DFT results

compound & space group & system & method & ionization energy [eV] & expt. \\
\hline
ScRhO3 & P21/c & (10-1) surface, ending in half a plane of O over Sc, from the bulk band edges & HSE06 hybrid DFT & 5.78 & - \\
ordered Hf$_{0.5}$Zr$_{0.5}$O$_2$ & I4$_1$/a, tetragonal & (1 1 4) face, terminated by half a layer of O over half a layer of O and HfZr, from the bulk band edges & HSE06 hybrid DFT & 9.02 & - \\
CuF$_6$Ru & P-1, triclinic & (0 1 0) face, terminated by F over 2 F, from the bulk band edges & HSE06 hybrid DFT & 8.79 & - \\
ordered Mg$_{0.75}$Cd$_{0.25}$Te & P-43m, cubic & (2 1 0) face, terminated by half a layer of Mg over half a layer of Te, Mg (out of MgCd) and 2 Te, from the bulk band edges & HSE06 hybrid DFT & 6.52 & - \\
type-II clathrate germanium & Fd-3m, cubic & (1 1 0) face, terminated by 2 Ge over 3 Ge, from the bulk band edges & r2SCAN meta-GGA & 5.32 & Ge (phase not stated): ionisation energy 4.8 eV (photothreshold) \\
dicalcium ruthenate & Pbca, orthorhombic & (0 1 0) face, terminated by O over Ca, from the bulk band edges & r2SCAN meta-GGA & 4.38 & - \\
ordered Sr$_{0.8}$Ca$_{0.2}$O & I4/m, tetragonal & (1 1 0) face, terminated by SrO over SrO, from the bulk band edges & r2SCAN meta-GGA & 3.96 & - \\
K3H5P4O14 & C2/c & (110) surface, ending in H (out of KHPO2) over half a plane of O, HPO, K, O, O, O, half a plane of O, HPO, KPO2 (out of KHPO2) and O, from the bulk band edges & r2SCAN meta-GGA & 6.82 & - \\
Ba$_2$Cu$_2$S$_5$Th & C2/m, monoclinic & (1 0 0) face, terminated by Ba over S, from the bulk band edges & r2SCAN meta-GGA & 3.88 & - \\
Sr2YCu2GaO7 & Ima2 & (310) surface, ending in Cu over SrO2, from the bulk band edges & HSE06 hybrid DFT & 6.12 & - \\
zinkosite (anhydrous zinc sulfate) & - & (1 0 0) face, terminated by half a layer of Zn over 3 O, from the bulk band edges & r2SCAN meta-GGA & 7.49 & - \\
BiMnO$_6$Sn & P4$_2$nm, tetragonal & (1 0 0) face, terminated by O over 2 O, BiMnSn, 2 O, O, O, 2 O, BiMnSn and 2 O, from the bulk band edges & HSE06 hybrid DFT & 6.77 & - \\
ordered In$_{0.875}$Al$_{0.125}$P & F-43m, cubic & (1 1 0) face, terminated by P over In$_4$P$_2$, from the bulk band edges & r2SCAN+rVV10 & 5.45 & - \\
mullite-type LaMn$_2$O$_5$ & - & (1 1 0) face, terminated by Mn over 2 O, La and 3 O, from the bulk band edges & r2SCAN+U & 5.12 & - \\
HgP$_2$ & R3m, rhombohedral & (0001) face, terminated by Hg over P, from the bulk band edges & r2SCAN+rVV10 & 5.00 & - \\
F$_6$Mn$_4$O & P4$_2$/nmc, tetragonal & (2 0 1) face, terminated by 3 F over O, 3 F and 4 Mn, from the bulk band edges & HSE06 hybrid DFT & 6.40 & - \\